DFT (r2SCAN) gives the Mössbauer hyperfine parameters of 193Ir in monoclinic Na4Pd3IrO8 (C2/m) an iridium isomer shift referenced to metallic iridium of -0.71 mm/s. r2SCAN+rVV10 predicts that La3Au2Sb3 (P63/mmc) has a lanthanum 5d occupation number per atom of 2.1, a centre of gravity of the occupied La 5d states with respect to the Fermi energy of -2.80 eV, a lanthanum 4f occupation number per atom of 0.2, a centre of gravity of the occupied La 4f states with respect to the Fermi energy of -2.18 eV, a gold 5d occupation number per atom of 9.6 and a centre of gravity of the occupied Au 5d states with respect to the Fermi energy of -5.22 eV.